Zn$_{4}$MnSe$_{4}$Te (space group I$\bar{4}$, tetragonal) / LDA / volume per atom 23 Å³/atom
Au$_{2}$SiSe$_{3}$ (space group Cmc2$_{1}$, orthorhombic) / PBEsol / theoretical direct band gap 1.102 eV